First-principles data

Q: What does DFT-LDA give for a Pb-on-Sc substitution (PbSc) in AlB2-type ScB2 (1 out of 8) (remark: doubtful: it includes the strain energy of another functional's geometry)?
A: The ΔE_sub is 6.0 eV.

Q: What does SevenNet-l3i5 (machine-learned potential) give for the Ir-Co-Al compound Ir2CoAl4 (space group R-3m)?
A: The c44 is 35.44 GPa, the polycrystalline Poisson's ratio ν (Hill average) is 0.385, the longitudinal acoustic velocity (polycrystalline average) is 5.137 km s⁻¹, the speed of sound (shear waves, polycrystal) is 2.225 km s⁻¹ and the Debye temperature from elastic constants is 305.6 K.

Q: What does r²SCAN+rVV10 give for a Cd-on-Zn substitution (CdZn) in ordered Mg0.5Zn0.5S (space group Pmn21) (1 out of 16)?
A: The ΔE_sub is 0.4 eV.

Task: estimate the vdW-DF-cx result for a (100)-oriented surface of ZrNi2Si2 (zirconium nickel silicide) (space group I4/mmm) (9.3 Å slab).
Answer: WF 4.4 eV